Simulation summary

compound  space group  case  functional  remark  result  experimental value
MoSe₄SnTe₄W₂  Cm  biaxially strained by +2% in the (100) plane  DFT (LDA)  -  electronic density of states near the Fermi level (within about 0.4 eV) 0.260 states/eV per atom  -
Co₃Fe₄Ni  P4/mmm  -  MACE-MPA-0 (machine-learned potential)  -  single-crystal elastic constant C44 139.8 GPa  -
Li₂NbO₆Ta  R3  uniaxially strained by +2% along [0001]  AM05  -  me* 1.23 m0  -
O₂SeV₂  I4₁md  -  DFT-r2SCAN  -  magnetization M 0.6 μB per atom  -
InO₃Sc  R-3  biaxially strained by +1% in the (0001) plane  DFT-PBEsol  -  low-frequency dielectric constant 14  -
B1 PbTe  -  -  HSE06@PBE  -  computed energy band gap 1.1 eV  band gap = 0.3 eV (rock-salt)
GePbCSn  Pmm2  -  DFT-PBEsol  -  electronic density of states near the Fermi level (within about 0.2 eV) 0.334 states/eV per atom; average band velocity magnitude at EF 6.547 10⁵ m/s  -
GeSi  Iba2  biaxially strained by +1.2% in the (001) plane  DFT-PBEsol  -  strain energy 2.578 meV atom⁻¹; direction-averaged in-plane stress σip (positive for tension) 1.871 GPa  -
Co₃Fe₅  Im-3m  -  DFT-PBEsol  -  volume per atom 11 A^3/atom  -
Hf₂O₈SnZr  P1  -  DFT-PBEsol  -  largest Zr–ligand distance in the first coordination shell 2.300 Å  -
KLi₇O₄  P-43m  -  rSCAN  -  me* 0.60 m0  -
GaInSb₂  P3m1  -  DFT-PBE  -  unit-cell parameter a 4.531 Å; c-axis length 7.483 Å; mass density 5.344 g/cm^3; average nearest-neighbor distance 2.745 Å  -
CdZn5S3Te3  P3m1  -  Stillinger-Weber (force field)  -  lowest zone-center optical phonon frequency (negative if imaginary) 33.29 cm-1  -
Mn₂Se₄Zn  Fd-3m  uniaxially strained by +0.5% along [001]  DFT-PBE  -  electronic density of states near the Fermi level (within about 0.4 eV) 0.523 states/eV per atom; spin polarisation of the electronic states near the Fermi level 28.30 %; max. atomic spin moment ms 3.619 μ_B  -
CrMoO₆  -  freestanding sheet  DFT-HSE06  -  computed energy band gap 2.5 eV  -
GeO₂Sn  -  freestanding sheet  HSE06@PBE  -  computed energy band gap 2.6 eV  -
NiFe2  Fm-3m  -  r²SCAN+rVV10  -  magnetization M 2.3 μB per atom  -
In₂PSb  P-4m2  -  PET-OMAD-S (machine-learned potential)  -  bulk modulus B0 51 GPa  -
AsBiK₄Zn  R3m  -  DFT (LDA)  -  computed direct band gap 0.616 eV  -
L12 Fe₃Ni  -  -  SevenNet-0 (machine-learned potential)  -  volume per atom 12 A^3/atom  -
Mg2Zn3O5  Cm  +0.5% uniaxial strain along [100]  SevenNet-l3i5 (machine-learned potential)  -  volume per atom 12 A^3/atom  -
BrCl₄Na₅  R-3m  biaxially strained by -2.4% in the (0001) plane  DFT (LDA)  -  computed direct band gap 3.997 eV  -
B₄W  Immm  -  MACE-MPA-0 (machine-learned potential)  -  lowest zone-center optical phonon frequency (negative if imaginary) 233.1 cm-1  -
Hg₂Se₃TeZn₂  Pm  -  Stillinger-Weber (force field)  -  volume per atom 27 A^3/atom  -
CdMg₂O₄Zn  P4/mmm  P = 6 GPa  DFT-PBE  -  volume per atom 11 A^3/atom  -
HfO₄V  P4/mmm  -  DFT-r2SCAN  -  electronic density of states near the Fermi level (within about 0.2 eV) 0.117 states/eV per atom; spin polarisation of the electronic states near the Fermi level 99.95 %; max. atomic spin moment ms 1.099 μ_B  -
Co₃Ir  P-6m2  biaxially strained by +2% in the (0001) plane  revTPSS  -  computed energy band gap 0.0 eV  -
CuPt  P4/mmm  P = 3 GPa  WC  -  electronic density of states near the Fermi level (within about 0.2 eV) 0.900 states/eV per atom; average band velocity magnitude at EF 3.975 10⁵ m/s  -
CO₂Sn₂  I-4m2  -  PBE0  -  computed energy band gap 1.9 eV  -
C₇Pb  P-6m2  -  PBE+D3  doubtful  electronic density of states near the Fermi level (within about 0.2 eV) 0.097 states/eV per atom  -
AuNiPdSn  P3m1  -  SevenNet-l3i5 (machine-learned potential)  -  single-crystal elastic constant C44 11.43 GPa; ν_VRH 0.446; vL (polycrystal) 3.217 km/s; aggregate shear-wave velocity VS 1.004 km/s; Debye characteristic temperature from elastic data 127.7 K  -
4H-SZn  -  P63mc (form 2) before relaxation  DFT-PBE  -  E_form -0.8 eV atom⁻¹  SZn (sphalerite, F-43m): formation enthalpy = -206 kJ/mol (298 K)